Crystal  Case  Functional  Remark  C_Q(¹¹⁵In) [MHz]
indium zinc oxide (amorphous, 2 In per 1 Zn)  In atom (bonded to 5 O; 3.69 Å from the defect) at an O vacancy holding one H (charge +1; as H on metal; the missing O was bonded to 3 In and 1 Zn; nearest metals In at 2.3 Å, In at 2.4 Å, In at 2.4 Å, Zn at 2.7 Å and In at 2.9 Å)  HSE06 on r²SCAN geometries  such values missed their lab check, which had only other elements; a learned potential made the glass; the structure isn't a minimum in HSE06; includes a lasting rearrangement of the glass; the sign means little, as η is near 1  174
indium zinc oxide (amorphous, 5 In per 1 Zn)  In atom (bonded to 5 O at 2.06 to 2.20 Å), undefected host, quenched structure no. 7  HSE06 on r²SCAN geometries  such values missed their lab check, which had only other elements; a learned potential made the glass; the sign means little, as η is near 1  -74